First-principles data

1. fluorinated (111) face of bixbyite-structured In2O3 carrying 10.1 fluorine atoms per square nanometer, surface In atom (bonded to 4 F and 3 O; 2.1 Å below the surface's top heavy atom): r2SCAN+rVV10 (remark: one of several forms of this termination) shortest bond length In-F 2.10 Å, longest bond length In-F 2.24 Å, shortest bond length In-O 2.12 Å, longest bond length In-O 2.28 Å